a mean-field microkinetic model on optB88-vdW//rev-vdW-DF2 (worse than guessing on published processes) predicts that MoOCl3 + O2 + NH3 thermal ALD of Mo on an Mo(110) substrate, reactants dosed in the order listed (doses: 10 Pa for 2 s then 100 Pa for 10 s then 100 Pa for 10 s, with 5 s purges) (remark: this model missed its lab check; saturation is unsure, as dense layers rebuild the surface; no growth of Mo, with solid MoO2 favoured; that may be false, as this functional puts deposition too far uphill) has a net Mo loading per cycle at T = 200 °C of 0.00 atoms/nm², a net Mo loading per cycle at T = 300 °C of 0.00 atoms/nm² and a net Mo loading per cycle at T = 400 °C of 0.00 atoms/nm².
a mean-field microkinetic model on RPBE//rev-vdW-DF2 (worse than guessing on published processes) gives thermal ALD of Mo3Si on Si-terminated Mo3Si(110) from Mo(C6H6)2, then SiH3Cl (doses: 10 Pa for 2 s then 100 Pa for 10 s, with 5 s purges) (remark: this model missed its lab check; the model has no sink for the precursor's carbon, so any that stays limits growth; no growth of Mo3Si; that may be false, as this functional puts deposition too far uphill) a net Mo loading per cycle at T = 100 °C of 0.00 atoms/nm², a net Si loading per cycle at T = 100 °C of 0.00 atoms/nm², a net Mo loading per cycle at T = 200 °C of 0.00 atoms/nm², a net Si loading per cycle at T = 200 °C of 0.00 atoms/nm², a net Mo loading per cycle at T = 300 °C of 0.00 atoms/nm² and a net Si loading per cycle at T = 300 °C of 0.00 atoms/nm².